Simulation summary

According to rev-vdW-DF2, the reaction SiFCH3* → SiCH3* + F* on Ru/Si-terminated CsCl-type RuSi(110) (remark: not checked against measurements) has a ΔE of reaction with adsorbates at infinite separation of 0.71 eV.

At the rev-vdW-DF2 level, the reaction Ru(CH2CHCH2)(CH2CHCH)(cod)* → Ru(CH2CHCH2)(cod)* + CH2CHCH* on Ru(0001) (cod: 1,5-cyclooctadiene) (remark: this method puts whole depositions too far uphill) shows a ΔE of reaction with adsorbates at infinite separation of -0.14 eV.